Simulation summary

the sublimation Ga2(C6H14NO)2(Me)4(s) → Ga2(C6H14NO)2(Me)4(g) (C6H14NO has SMILES CC(C)N([O-])C(C)C), molecular crystal, space group P-1, 1 formula unit per primitive cell, hypothetical packing copied from the Al analogue | PBE0-D4//rev-vdW-DF2 (remark: the same calculation in rev-vdW-DF2 missed its lab check on differences between like compounds) | magnitude of the static lattice energy (vibrations neglected): 110.3 kJ/mol | Δ_subH at 298 K: 107.3 kJ/mol | DFT-D4 dispersion term in the electronic sublimation energy: 129.0 kJ/mol
hydroxylated m-HfO₂(1̄11) with terminal and bridging OH coverages of 2.3 and 2.3 nm⁻², surface O atom (bonded to 3 Hf, and to Ni of the adsorbate; 1.2 Å below the adsorbate-free surface's top heavy atom) beside the adsorbed product of the step Ni(CO)4 → Ni(CO)3* + CO, areal coverage of 0.76 per square nanometer | r2SCAN on r2SCAN+rVV10 geometries (remark: the product may have lower forms) | ground-state partial charge on O from Bader analysis: -1.31 e | q_Bader(O) with the core hole (hole charge included): -0.82 e
CH₃CH(CH₃)NCCH₂ adsorbed on η2-CuAl(001) terminated by Al and Cu (axes b < c < a) | optB88-vdW//rev-vdW-DF2 (remark: the same calculation in rev-vdW-DF2 missed its lab check) | ΔE_ads (negative for stable adsorption): -2.86 eV | ΔE_form with CH₄, NH₃ and H₂ gases as the energy reference: 3.22 eV
amorphous In-Ga-Zn oxide (In:Ga:Zn = 5:1:6), Zn atom (neighbours O at 1.88, 1.94 and 1.96 Å; nearest metal Zn at 2.86 Å; 1.74 Å from the defect) at an O vacancy with one H 4.0 Å away (charge 0; as H on metal; the missing O was bonded to 4 Zn; the metals nearest to the vacant site are Zn at 1.7 Å, Zn at 1.9 Å, Zn at 2.0 Å, In at 2.5 Å and Zn at 3.2 Å) | r2SCAN meta-GGA (remark: a learned potential made the glass; it may ionize in a larger cell; this form is never the stable one in HSE06) | integrated s spin density within the atom's PAW sphere: 0.028 electrons | l = 1 projected spin population in the atom's PAW augmentation sphere: 0.033 electrons | d-orbital spin population in the atom's PAW sphere: 0.011 electrons
GeAsSe [Pnna], interstitial Ru, with the pure elements as reservoirs | HSE06 hybrid DFT (remark: a lower state may be missing; a hybrid suits this metal reservoir poorly; not checked against measurements) | E_f(q = +2, EF = E_VBM): 0.03 eV
gaseous Ge(OH)4, name: tetrahydroxygermane | G0W0@ωB97X-D3(BJ)//ωB97X-D3(BJ) | binding energy of occupied level 7 counted down from the HOMO, degenerate levels counted once: 17.6 eV | binding energy of occupied level 8 counted down from the HOMO, degenerate levels counted once: 19.9 eV
4-layer GaSe stack with AbbA BaaB AbbA BaaB stacking, sites labeled bottom to top, uppercase for anions and lowercase for cations | r2SCAN+rVV10 (remark: not checked against measurements) | wavefunction weight on layer 1 from the bottom at the conduction band edge Ec: 19 % | wavefunction weight on layer 2 from the bottom at the conduction band edge Ec: 31 % | wavefunction weight on layer 3 from the bottom at the conduction band edge Ec: 31 % | wavefunction weight on layer 4 from the bottom at the conduction band edge Ec: 19 %
O-site N with added H close to the a-Al₂O₃/a-In₃GaZn₂O₈ interface, depth in a-In₃GaZn₂O₈ = 0.1 Å, relative to interface 1 | r2SCAN meta-GGA (remark: one site in one model; includes a wider rearrangement of the stack; an unsure charge correction; its depth differs with its charge; the passivant doesn't stay bonded at the defect; not checked against measurements) | ΔE of the passivation reaction with H₂ molecules as reference, EF = midgap of a-In₃GaZn₂O₈ (ΔE < 0 exothermic): -1.23 eV
amorphous SiO2 with 4.1 OH per nm², reaction (O)2Si(SiCl3)Cl* + H2O → (O)2Si(SiCl3)(OH)* + HCl (co-reactant's ligand exchange; following O-H* + Si2Cl6 → O-Si(SiCl3)Cl2* + HCl and then O-H* + O-Si(SiCl3)Cl2* → (O)2Si(SiCl3)Cl* + HCl; the grafted Si is bonded to two O of the surface; SiCl3 = trichlorosilyl), 1.45 nm² cell | r2SCAN+rVV10 (remark: one patch of a glass that a learned potential made; so low a frequency is only rough) | lower limit of the transition-state imaginary vibrational frequency: 79 cm^-1
the reaction CH3CH2OH* → CH2CH2OH* + H* on Ru(0001) precovered with 5.9 CH3 per nm², 1.02 nm² cell | RPBE//rev-vdW-DF2 (remark: it binds differently on the clean surface) | transition-state destabilization relative to the clean surface, both energies referenced to the gas (positive = less stable): 0.67 eV
CuAu-I ordered InGaAs2 [P-4m2], In on As's site, an ordered alloy, in its lowest form at each charge | HSE06 hybrid DFT (remark: the spin is unsure; not checked against measurements) | relaxation volume (charge state +2, electron reservoir at the VBM): 22.1 Å3 | V_rel (q = +2, EF = CBM): 55.4 Å3 | slope of defect formation energy vs. (001) biaxial tensile strain, charge state +2, Fermi level at VBM: -176 meV/% | minimum strain derivative of the defect formation energy over orientations, uniaxial tension along [100] of the tetragonal cell, charge state +2, Fermi level at the VBM: -156 meV/% | upper limit over orientations of the formation energy vs. tensile strain slope, [100] uniaxial stress in the tetragonal setting, charge +2, Fermi energy at the valence band edge: -16 meV/%
a-InGaZnO (In:Ga:Zn = 3:2:1), O atom (bonded to 2 In and 2 Zn; to 3 In and 1 Zn without the defect; 3.81 Å from the defect) at an O vacancy holding one H (charge -1; as H on metal; the missing O was bonded to 1 In, 1 Ga and 2 Zn; nearest metals Ga at 1.8 Å, Zn at 2.1 Å, In at 2.4 Å, Zn at 2.7 Å and Ga at 3.2 Å) | r2SCAN meta-GGA (remark: not checked against measurements; a learned potential made the glass; it may ionize in a larger cell; metals trap two of the electrons, and in HSE06 such forms are almost never as stable as charge +1; without the cell's charged background, about 0.2 eV higher per unit of positive charge; with the core hole its sign may differ) | initial-state oxygen 1s core-electron binding energy minus its mean value in the film without defects: -0.28 eV | initial-state contribution to the O 1s binding energy shift, referenced to the same atom with no defect present: -0.15 eV
Mo(110)-(2×1)-O with O in threefold hollows at half-monolayer coverage, band of the up-and-down vibration of H bonded to three Mo (mixed with the in-plane vibration of H bonded to three Mo; 2 modes per cell) at the reacting site after the step H2 → H* + H* (H2 dissociates at a bond to H), A_cell = 1.1 nm² | DFT (PBEsol) (remark: not checked against measurements; the product may have lower forms) | IR intensity per cell with the field normal to the surface: 1.6 km/mol
Zr→Rh substitution (Zr in place of Rh) at the Σ3 (111)[11̄0] symmetric tilt GB in CsCl-structure RhAl, replacing Rh at the most compressed boundary site, coverage of one solute atom per 0.61 nm² | r2SCAN meta-GGA (remark: not checked against measurements) | energy of the segregated solute minus that of the solute on a substitutional site in bulk RhAl: -2.04 eV
bare Pt(111), C atom (in C6H14NSi; bonded to H, N and 2 C; one of 2 alike) of reacted SiH3(NiPr2) (split into C6H14NSi (on Pt) and 3 × H (on Pt)), coverage 0.94 per nm² | PBEsol ΔSCF on r2SCAN+rVV10 geometries (remark: its lab check passed, but had no case like this; other products may be lower; a charge-transfer final state, so the main line may lie higher) | C 1s binding energy (referenced to the Fermi level, calibrated to one measured line): 285.65 eV
dissociation step [Fe(NO₃)(H₂O)₅]⁺ = [Fe(NO₃)(OH)(H₂O)₄] + H⁺ (aqueous), ligand, in any protonation state: nitrate | PBE0-D3(BJ)/SMD//B3LYP-D4 with 12 explicit outer waters (remark: the same calculation in ωB97M-V/SMD missed its lab check; the method's mean absolute error on like measurements is 2.2 log units) | acidity constant pK_a at 25 °C: 4.2